PET-OMat-S (machine-learned potential) predicts that a (10-10)-oriented Y₂Fe₃Si surface in P6₃/mmc (4.4 Å film) has a γ_surf of 1.17 J m⁻². HISS predicts that a (100)-oriented CsCdAs surface in P4/nmm (9.2 Å film) (remark: doubtful: it includes the strain energy of another functional's geometry) has a γ_surf of 0.37 J m⁻². BEEF-vdW gives a (111)-oriented MgGa₃ surface in Pm-3m (9.5 Å film) (remark: doubtful: it includes the strain energy of another functional's geometry) a γ_surf of 0.50 J m⁻². r2SCAN gives a (110)-oriented MnAgAl₂ surface in P4/mmm (3.9 Å film) a γ_surf of 1.35 J m⁻². vdW-DF2 predicts that the (100) surface of TiNb3Ga2 in Cmmm (10.7 Å film) (remark: doubtful: it includes the strain energy of another functional's geometry) has a γ_surf of 1.55 J m⁻². SevenNet-l3i5 (machine-learned potential) predicts that a (010)-oriented Ni₃Te₂Se₄ surface in C2/m (7.3 Å film) has a γ_surf of 0.53 J m⁻². r2SCAN+SOC gives a (100)-oriented BaMgS₂ surface in Pnma (10.7 Å film) (remark: doubtful: it includes the strain energy of another functional's geometry) a γ_surf of 0.64 J m⁻². r2SCAN+D3(BJ)+SOC predicts that a (100)-oriented SrCu₃Ge₂ surface in C2/m (14.2 Å film) (remark: doubtful: it includes the strain energy of another functional's geometry) has a γ_surf of 1.31 J m⁻².